With PET-MAD-S 1.6 (machine-learned potential), we obtain for LaLu3N2Se2F2 (Cm, No. 8) a V/N of 18.9 Å3/atom. With GGA-PBEsol, we obtain for RuPdZn2 (P4/mmm) a V/N of 13.4 Å3/atom.